{"compound": "cubic niobium", "space_group": "Im-3m", "system": "interstitial chromium (Cr_i) diffusion", "method": "PBEsol on r2SCAN geometries", "remark": "not checked against measurements", "solution energy at the highest saddle (against bulk Cr) [eV]": 3.29}
{"compound": "tetragonal tantalum", "space_group": "P4_2/mnm", "system": "interstitial silver (Ag_i) diffusion", "method": "PBEsol on r2SCAN geometries", "remark": "not checked against measurements; a lower path may be missing", "solution energy at the highest saddle (against bulk Ag) [eV]": 5.18}